{"compound": "InSnSb", "space_group": "P3m1", "system": "Zn(In) center, sublattice concentration 1/9", "method": "r²SCAN+rVV10", "N(E) within ~0.4 eV of E_F [states/eV per atom]": 0.421}
{"compound": "WFePd6", "space_group": "P4/mmm", "method": "DFT (PBEsol)", "N(E) within ~0.4 eV of E_F [states/eV per atom]": 0.926, "spin polarisation near the Fermi level [%]": -48.55, "largest on-site spin moment [μ_B]": 3.339}
{"compound": "SrIrIn4", "space_group": "Pmma", "system": "Pb(In) center (next to 2 Ir), sublattice concentration 1/16", "method": "hybrid DFT (HSE06)", "N(E) within ~0.4 eV of E_F [states/eV per atom]": 0.184}
{"compound": "TiNbPd2Si2", "space_group": "Pmn21", "system": "As(Si) center (next to 2 Nb, 4 Pd and 3 Ti), 12.5% As-doped", "method": "DFT (PBEsol)", "remark": "doubtful: the average over energy may be far from the value at the Fermi level itself, and can even change the other way", "N(E) within ~0.4 eV of E_F [states/eV per atom]": 0.583}
{"compound": "CaLaGaSi", "space_group": "Amm2", "system": "neutral He(i) center, 28-atom supercell", "method": "r²SCAN+D3(BJ)-ATM", "N(E) within ~0.4 eV of E_F [states/eV per atom]": 0.437}
{"compound": "BaSbAs", "space_group": "P3m1", "system": "Si(As) center, sublattice concentration 1/9", "method": "optB88-vdW", "N(E) within ~0.4 eV of E_F [states/eV per atom]": 0.364}
{"compound": "UAsTe", "space_group": "P4/nmm", "expt.": "UAsTe (I4/mmm): ordered moment 1.29 μB (for U, neutron diffraction)", "method": "AM05", "N(E) within ~0.4 eV of E_F [states/eV per atom]": 2.263, "spin polarisation near the Fermi level [%]": 82.76, "largest on-site spin moment [μ_B]": 2.141}
{"compound": "Ta3TiMo2Pt2", "space_group": "I4mm", "method": "r²SCAN+SOC", "N(E) within ~0.4 eV of E_F [states/eV per atom]": 0.715}